Sc2Cu2GeSn (space group P3m1) by PBEsol → aggregate compressional wave velocity VP 5.423 km/s, polycrystalline transverse sound velocity 3.191 km/s, θD from the mean sound velocity 407.6 K
tetragonal NbRuCo2 (space group P4/mmm) by r2SCAN → bulk modulus K 266 GPa
cubic ZrRuTe (space group F-43m), under uniaxial strain of +1.6% in the [111] direction by r2SCAN → calculated minimum direct energy gap 1.340 eV
TaMoN2 (space group P321) by PBEsol → volume 10.9 Å³/atom